Calculated properties

compound	space group	functional	result
Ag3SbS4	Pmn2_1	r2SCAN	C44 10.1 GPa; C55 10.8 GPa; C66 9.8 GPa
NiCO4	P2_1	r²SCAN+U and HSE06	C44 32.2 GPa; C55 28.2 GPa; C66 22.4 GPa; C15 0.3 GPa; C25 9.3 GPa; C35 -7.0 GPa
Ca2InGaO5	Cmc2_1	r2SCAN	C11 279 GPa; C12 87.9 GPa; C13 62.5 GPa; C22 227 GPa; C23 99.3 GPa; C33 161 GPa
MgCdSi2As4	I-4	r2SCAN	C11 105 GPa; C12 48.3 GPa; C13 54.5 GPa; C33 83.6 GPa; C44 46.8 GPa; C66 40.8 GPa
Y3CuSnS7	P6_3	r2SCAN	C11 115 GPa; C12 41.1 GPa; C13 47.8 GPa; C33 79.6 GPa; C44 31.6 GPa
SbAsP2	Cm	r²SCAN+rVV10 and r²SCAN	C44 51.5 GPa; C55 9.9 GPa; C66 16.5 GPa; C15 -2.6 GPa; C25 -2.5 GPa; C35 2.9 GPa
Ca4O(PO4)2	P21	r2SCAN	C11 169 GPa; C12 53.8 GPa; C13 56.5 GPa; C22 141 GPa; C23 42.4 GPa; C33 155 GPa
MgZn2IrO6	R3	r²SCAN and HSE06	C15 -0.8 GPa
Sr4O(SeO3)Se2	Pm	r2SCAN	C11 108 GPa; C12 29.1 GPa; C13 27.9 GPa; C22 87.3 GPa; C23 46.2 GPa; C33 65.8 GPa
BaTa2N4	Cc	r2SCAN	C44 32.8 GPa; C55 32.8 GPa; C66 25.1 GPa; C15 4.9 GPa; C25 -3.8 GPa; C35 0.0 GPa
La2Se2S	Cmc2_1	r²SCAN+rVV10 and r²SCAN	C11 108 GPa; C12 41.4 GPa; C13 53.2 GPa; C22 98.0 GPa; C23 42.2 GPa; C33 76.2 GPa
Y6NiSi2S14	P3	r²SCAN and PBEsol+U	C11 127 GPa; C12 43.3 GPa; C13 59.1 GPa; C33 78.4 GPa; C44 43.7 GPa; C14 2.0 GPa